r²SCAN+rVV10 predicts that Hf0.5Zr0.5O2 (polar orthorhombic, No. 29) doped with Sc and Nb on 12.5% and 12.5% of the cation sites respectively (0 GPa, Hf12Zr12Sc4Nb4O64 quasirandom supercell, single configuration, single domain, 1-axis on the long axis, 3-axis on the polarization vector as defined from cubic fluorite) has a clamped-ion piezoelectric constant e33 of 0.65 C/m², an internal-strain part of the piezoelectric constant e33 of -2.22 C/m² and a clamped-ion elastic constant C33 of 436 GPa.
r²SCAN+rVV10 gives polar orthorhombic (Pca21) HfO2 with Ce on 12.5% of the cation sites ((111) film at +2% biaxial strain, one quasi-random Hf28Ce4O64 cell, single domain, axis 1 the long one and 3 along the polarization as counted from fluorite) a clamped-ion piezoelectric constant e33 of 0.60 C/m², an internal-strain part of the piezoelectric constant e33 of -2.14 C/m² and a clamped-ion elastic constant C33 of 417 GPa.
r²SCAN+rVV10 predicts that wz-Al0.67Sc0.33N:Mg,Ti with 8.33% Mg and 8.33% Ti as percentages of all cation sites (no applied stress, one SQS realization with cell contents Al24Sc16Ti4Mg4N48, uniformly poled (one domain)) (remark: functionals disagree widely) has a clamped-ion piezoelectric constant e33 of -0.49 C/m² and an internal-strain part of the piezoelectric constant e33 of 3.79 C/m².
r²SCAN+rVV10 gives polar orthorhombic (Pca21) ZrO2 with Ca on 3.12% of the cation sites and compensating vacancies on 1.56% of the O sites ((001) film at +2% biaxial strain, one quasi-random Zr31CaO63 cell, single domain, axis 1 the long one and 3 along the polarization as counted from fluorite) a clamped-ion piezoelectric constant e33 of 0.57 C/m², an internal-strain part of the piezoelectric constant e33 of -2.66 C/m² and a clamped-ion elastic constant C33 of 397 GPa.